Computed values

We ran hybrid DFT (HSE06) on the (010) surface of InBi in Pmmn (8.5 Å film) (remark: doubtful) and found that its work function φ is 4.46 eV.

When a L21 VNi<sub>2</sub>Ga(110) slab (6.1 Å slab) is calculated with DFT (LDA), the work function φ is 4.58 eV.

When a PdNi<sub>2</sub>B(001) slab in Cmcm (13.3 Å slab) is calculated with r2SCAN+rVV10, the work function φ is 4.24 eV.

When a TaRuGe(11-20) slab in P-6m2 (8.5 Å slab) is calculated with DFT (r2SCAN), the work function φ is 4.47 eV.